Calculated properties

SeTeZn2 in R3m, no. 160 by DD-RSH-CAM → calculated bandgap energy 1.72 eV; vs expt.: ZnSe0.5Te0.5 (alloy, F-43m): band gap 2.3 eV
K3NaO10Te4 in Pm, no. 6 by MACE-MPA-0+D3(BJ) (machine-learned potential) → frequency of the lowest Γ-point optical mode (negative values denote imaginary frequencies) -92.05 cm⁻¹
AlAsP2Sb2 in P-3m1, no. 164 by PET-OMat-S (machine-learned potential) → arithmetic mean of the Voigt and Reuss shear moduli 40.34 GPa, E_VRH 104.0 GPa, elastic stiffness c11 131.2 GPa, elastic stiffness c12 52.20 GPa, elastic stiffness c13 62.16 GPa, elastic stiffness c33 126.0 GPa
O6Ra2TaTl in Fm-3m, no. 225 by PET-MAD-S 1.6 (machine-learned potential) → bulk elastic modulus 119 GPa
AlAsSZn in R3m, no. 160, (0001) in-plane biaxial strain of -2.4% by SCAN → calculated minimum direct band gap 1.747 eV
CrW3 in Fm-3m, no. 225 by PBEsol → V/N 14.6 Å³/atom
As3GaIn3Sb in R3m, no. 160 by PBEsol → arithmetic mean of the Voigt and Reuss shear moduli 27.35 GPa, E_VRH 70.31 GPa, elastic stiffness c11 96.62 GPa, elastic stiffness c12 36.81 GPa, elastic stiffness c13 30.11 GPa, elastic stiffness c33 103.5 GPa
Cd7S4Se2Te in Cm, no. 8 by BLYP+D3(BJ) (remark: doubtful: it includes the strain energy of another functional's geometry) → ΔH_mix relative to Cd7S4Se3 (Imm2) and Cd7S4Te3 (Imm2) 0.874 meV atom⁻¹